First-principles data

formula  symmetry  system  method  remark  result  experiment
Ba<sub>2</sub>SiTe<sub>4</sub>  P2<sub>1</sub>/m  La substitutional on Ba (LaBa) (site 2 of 2), substituted fraction x = 1/8  HSE06  -  substitution energy 1.19 eV  -
silver tetracyanoborate  P-43m  Te substitutional on B (TeB), substituted fraction x = 1/4  PBEsol  -  substitution energy 5.90 eV  -
Sr<sub>5</sub>Ga<sub>2</sub>Sn  Fmmm  neutral Ga vacancy (VGa), pure-element reservoirs, 32-atom supercell  r2SCAN+SOC  doubtful: it includes the strain energy of another functional's geometry  defect formation energy 1.41 eV  -
orthorhombic calcium titanate  -  Pb substitutional on Ti (PbTi), substituted fraction x = 1/8  r2SCAN  -  substitution energy 8.14 eV  -
ordered Hg<sub>0.25</sub>Zn<sub>0.75</sub>Se  Cm  -  HSE06  -  theoretical largest energy gap near the Fermi level 1.435 eV; theoretical energy gap between occupied and unoccupied states 1.435 eV  -
Be<sub>4</sub>CoAl  F-43m  Pd substitutional on Co (PdCo), substituted fraction x = 1/8  LDA  doubtful  net spin magnetization integrated over the cell 0.000 μB; largest on-site spin moment 0.000 μB  -
HfMoN  P4/nmm  (101) surface, 8.8 Å film  r2SCAN+rVV10+SOC  -  vacuum work function 4.38 eV  -
Sn3Si3N8  Cc  -  HSE06  -  theoretical E<sub>gap</sub> 2.91 eV  -
Mg2ZrPt3  P4/mmm  neutral Zr-on-Pt antisite (next to 8 Mg and 4 Pt), 24-atom cell, from the pure elements  r2SCAN  -  defect formation energy 3.00 eV  -
Mg<sub>3</sub>Zn<sub>5</sub>S<sub>3</sub>O<sub>2</sub>SeTe<sub>2</sub>  Pmm2  -  r2SCAN  -  mean nearest-neighbour distance of Mg 2.221 Å  -
BaMg<sub>2</sub>FeH<sub>8</sub>  P-3m1  neutral H vacancy (VH) (1-fold site), supercell of 36 atoms  HSE12  -  theoretical largest energy gap near the Fermi level 2.576 eV; theoretical energy gap between occupied and unoccupied states 2.576 eV; net spin magnetization integrated over the cell 1 μB; largest on-site spin moment 0.687 μB  -
HgGa<sub>2</sub>Se<sub>2</sub>  C2/m  -  PBEsol  without LO-TO splitting  ω<sub>max</sub>(Γ) 305 cm-1  -
Ni<sub>3</sub>Ge  I4/mmm  (100) surface, 3.6 Å thick film  PBEsol  -  vacuum work function 4.83 eV  -
AuBiTe  P2<sub>1</sub>3  (001) surface, 3.4 Å thick film  HSE12s  -  ionization potential (IP) 5.09 eV  -
Rb3NiO2  P42/mnm  (100) surface, 9.3 Å film  r2SCAN  -  average nearest-neighbor distance 2.192 Å; film thickness (nucleus to nucleus) 7.173 Å; shortest interatomic contact 1.703 Å  -
Li<sub>5</sub>AlS<sub>4</sub>  P2<sub>1</sub>/m  -  r2SCAN  -  lattice constant a 6.228 Å; lattice constant b 7.789 Å; length of lattice vector c 6.863 Å  -
Ge<sub>5</sub>Si<sub>7</sub>  P-4m2  neutral Ge antisite on the Si site (GeSi) (site 2 of 4), germanium-rich, 48 atoms/cell  r2SCAN  -  defect formation energy 0.02 eV  -
SrPdIn<sub>4</sub>  P2<sub>1</sub>/m  (100) surface, 4.4 Å thick film  r2SCAN  -  electronic density of states near the Fermi level (within about 0.2 eV) 0.594 states/eV per atom  -
La<sub>2</sub>BiFeO<sub>6</sub>  R3  neutral Cu in an interstitial position (Cu<sub>i</sub>), supercell of 30 atoms  r2SCAN+rVV10  doubtful  theoretical largest energy gap near the Fermi level 1.151 eV  -
Mg<sub>15</sub>Si  P-6m2  neutral Mg vacancy (VMg) (site 3 of 5), supercell of 48 atoms  r2SCAN  doubtful  electronic density of states near the Fermi level (within about 0.4 eV) 0.363 states/eV per atom  -
RuRh<sub>3</sub>  P6<sub>3</sub>/mmc  (10-10) surface, 9.3 Å thick film  PBEsol  -  surface energy per unit area 2.68 J/m2  -
Sc<sub>3</sub>In<sub>2</sub>AlN<sub>6</sub>  P2/m  neutral N vacancy (VN) (next to 2 In and 4 Sc), pure-element reservoirs, 24-atom supercell  r2SCAN  -  defect formation energy 2.93 eV  -
zinc-blende scandium nitride  -  -  PET-OMat-S (machine-learned potential)  -  longitudinal wave velocity of the polycrystalline aggregate 7.819 km s⁻¹; polycrystalline shear wave velocity 3.831 km s⁻¹; elastic Debye temperature θ<sub>D</sub> 523.3 K  ScN (Fm-3m): Debye temperature 721 K
YCo<sub>2</sub>In  Pmma  (001) surface, 14.1 Å thick film  HISS  -  electronic density of states near the Fermi level (within about 0.2 eV) 0.316 states/eV per atom; DOS spin polarization near E<sub>F</sub> 15.34 %; largest on-site spin moment 2.123 μB  -